DFT results

## YZr3N4 [P63/mmc]
PET-OMAD-S (machine-learned potential) results
lowest Γ-point phonon frequency excluding acoustic modes (imaginary reported as negative): 65.30 cm-1